DFT results

When the dissociation of adsorbed CH2CH(CH2)OH into adsorbed CH2C(CH2)OH and H on Ir(111) is calculated with optB88-vdW//rev-vdW-DF2 (remark: the same calculation in rev-vdW-DF2 missed its lab check), the activation energy (Ea) relative to the adsorbed reactant state is 0.62 eV.
We ran PBEsol on the band of the symmetric N-H stretch of NH2 bonded to Al and Hf (one mode per cell) at the reacting site after the step N-H* + HfCl4 → N-HfCl3* + HCl on saturated AlN(10-10) with one Al–NH2 bond per topmost Al and one N–H bond per topmost N (0.9 nm² cell) (remark: the product may have lower forms) and found that its harmonic vibrational wavenumber ν̃ is 3308 cm^-1.
We ran r2SCAN+rVV10 on H2O adsorbed at the bare (100) facet of ZrN (coverage 0.73 per nm², intact) (remark: the program warned about an electronic state) and found that its net Bader charge of the adsorbate is -0.05 e and its work function shift upon adsorption is 0.03 eV.
When polar orthorhombic (Pca21) HfO2 with Y on 3.12% of the cation sites and F on 1.56% of the anion sites (stress-free, one quasi-random Hf31YO63F cell, uniform polarization reversal with the polar and spacer layers swapping roles) is calculated with LDA (remark: not checked against measurements), the energy of the switched state relative to the initial state, with the dopant sites unchanged is 17.0 meV per formula unit and the ferroelectric polarization Ps along c, half of the total reversal 2P_s is 55.4 μC/cm².
We ran r2SCAN on a Ga atom (bonded to 3 O and 1 H; to 4 O without the defect; 1.85 Å from the defect) at an O vacancy holding two H (charge 0; as two H on metals; the missing O was bonded to 2 Ga and 1 Zn; nearest metals Ga at 1.7 Å, Ga at 1.9 Å, Zn at 3.4 Å, In at 3.9 Å and Ga at 4.1 Å) in low-density a-InGaZnO4 (ρ = 5.24 g/cm³) (remark: not checked against measurements; a learned potential made the glass; with the core hole its sign may differ) and found that its Ga 1s binding energy shift in the initial-state approximation, relative to the Ga mean in the pristine film is 0.59 eV and its change in the atom's initial-state Ga 1s binding energy on introducing the defect is 0.73 eV.
When the formation of [Si(C4H3O6)(OH)3]²⁻(aq) and H⁺(aq) from [Si(C4H4O6)(OH)3]⁻(aq) (ligand, in any protonation state: L-tartrate) is calculated with r2SCAN-D4/SMD//B3LYP-D4 with 12 explicit outer waters (remark: the same calculation in ωB97M-V/SMD missed its lab check; the method's mean absolute error on like measurements is 2.6 log units), the acid dissociation exponent at 25 °C is -1.2.
When Si substituting for Ti at the coincidence interface of C54 TiSi2(001) with Ru(0001) (one antisite atom per 0.79 nm², matched at 1:3 surface cells, rotated by 29.9°, Ru strained by 2% and 1.4%, with a the shortest axis and c the longest) is calculated with RPBE (remark: the same calculation in r2SCAN missed its lab check; an idealized interface, with no sites tried inside the Ru; the conductor would break within itself first), the Rice–Wang change in the work of separation per antisite atom on the TiSi2 fracture surface (negative if embrittling) is -0.73 eV.
When the reaction H2O(g) → OH* + H* (dissociative adsorption) at the two atoms of the upper terrace's last dimer (bare Si and bare Si) on clean, stepped (001) surface of silicon (2×1, SB steps, rebonded edge) (4.73 nm² cell) is calculated with transition-state theory on RPBE//r2SCAN+rVV10 (remark: r2SCAN+rVV10 missed its lab check on barriers; the steps were kept buckled, though a level form with spins is lower in some methods), the log10 of the rate coefficient in s⁻¹ for crossing the barrier out of the adsorbed state at 1000 °C is 11.4.